Crystal	Symmetry	System	Method	Remark	Substitution energy [eV]
IrNiSe4	C2/m	Cl substituting for Se (next to 2 Ir and 1 Ni), 1 in 24	HSE06+D3(BJ)	-	-0.26
Tl2ZrS3	P21/m	Sb substituting for Zr, 1 in 4	PET-MAD-S 1.6 (machine-learned potential)	doubtful: it includes the strain energy of another functional's geometry	5.02
PdCaBN	#129	calcium-site barium (Ba_Ca), 1 in 16	PET-OMat-S (machine-learned potential)	-	1.22
Mg2ZrTiN4	P2/m	C substituting for N (next to 3 Mg, 1 Ti and 2 Zr), 1 in 16	GGA-PBEsol	-	3.97
stannite-type ZnCu2SiTe4	-	zinc-site iridium (Ir_Zn), 1 in 4	HSE	doubtful: it includes the strain energy of another functional's geometry	2.55
Al2La3Mg	#123	aluminum-site zinc (Zn_Al), 1 in 8	r²SCAN	-	0.05
β-TaNO	-	nitrogen-site arsenic (As_N), 1 in 16	HSE	-	6.05
Pb3SnS4	Amm2	Br substituting for S (next to 3 Pb and 2 Sn), 1 in 12	rev-vdW-DF2	-	0.03
Sc5ZrRh4	P4/mmm	Y substituting for Sc (site 1 of 3), 1 in 20	GGA-PBEsol	-	0.64
Cu4CaP2	#166	copper-site lead (Pb_Cu) (6-fold site), 1 in 16	r²SCAN	-	2.78
SnSb2Te4	#166	antimony-site mercury (Hg_Sb), 1 in 8	MACE-MPA-0 (machine-learned potential)	doubtful: it includes the strain energy of another functional's geometry	0.25
Ga2In2S3Te	#6	indium-site magnesium (Mg_In) (6-fold site), 1 in 8	PBEsol+D3(BJ)	doubtful: it includes the strain energy of another functional's geometry	-0.60
Sn6Fe6Sc	#191	tin-site zinc (Zn_Sn) (site 3 of 3), 1 in 18	SevenNet-l3i5 (machine-learned potential)	-	0.28
silica	#1	silicon-site tin (Sn_Si) (site 1 of 4), 1 in 16	HSE	doubtful: it includes the strain energy of another functional's geometry	5.05
Ge9Si5	#8	germanium-site antimony (Sb_Ge) (site 2 of 9), 1 in 27	LAK	doubtful: it includes the strain energy of another functional's geometry	1.33
BiK2Rb	#187	potassium-site strontium (Sr_K) (next to 3 Bi and 6 K), 1 in 12	MS1	doubtful: it includes the strain energy of another functional's geometry	-0.28
Sn6Au2NiPd6	#156	tin-site gallium (Ga_Sn) (site 4 of 6), 1 in 18	PET-OMat-S (machine-learned potential)	-	-0.33
Cu2La2O5	#55	copper-site cobalt (Co_Cu), 1 in 8	GGA-PBEsol	doubtful: the cells may be in different spin or electronic states, so their differences needn't come from the stated change	-0.37
AuLiC2	#187	gold-site silver (Ag_Au), 1 in 12	GGA-PBEsol	-	0.58
tungsten digermanide	#139	tungsten-site gold (Au_W), 1 in 9	r²SCAN	-	2.42
CuBSe2	#12	selenium-site arsenic (As_Se) (4-fold site), 1 in 16	OFR2	doubtful: it includes the strain energy of another functional's geometry	1.08
In6PAs2Sb3	#156	arsenic-site silicon (Si_As) (site 2 of 2), 1 in 6	optB88-vdW	-	1.23
anti-ThCr2Si2-type BiLa2O2	-	bismuth-site strontium (Sr_Bi), 1 in 5	SG4	doubtful: it includes the strain energy of another functional's geometry	1.51
Sn3AlCa4	#15	calcium-site zirconium (Zr_Ca), 1 in 16	LDA	doubtful: it includes the strain energy of another functional's geometry	1.37
CuRuNb	#107	niobium-site titanium (Ti_Nb), 1 in 9	r²SCAN+SOC	-	-0.79
Zn3Pd2	#166	zinc-site mercury (Hg_Zn) (next to 6 Pd and 8 Zn), 1 in 21	GGA-PBEsol	-	0.86
Sn5Ge8C	#8	tin-site silicon (Si_Sn) (site 5 of 5), 1 in 15	AM05	doubtful: it includes the strain energy of another functional's geometry	-0.15
Ge3Te4	#166	germanium-site tin (Sn_Ge) (site 1 of 2), 1 in 12	r²SCAN+rVV10	doubtful	-0.47
H4CrO2Cl2	#12	oxygen-site fluorine (F_O), 1 in 6	GGA-PBEsol	not the ground state; doubtful: the cell's symmetry or starting geometry may have kept it from a lower structure	2.63
Sr3InO	Pm-3m	Si substituting for In, 1 in 7	GGA-PBEsol	-	-0.05
Al3Ni2Sc	#194	nickel-site zinc (Zn_Ni), 1 in 16	HSE	doubtful: it includes the strain energy of another functional's geometry	1.36
tetragonal lead titanate	#99	lead-site tin (Sn_Pb), 1 in 8	LDA	doubtful: it relaxed to a cell whose proportions differ from the given one's by over 8%	0.25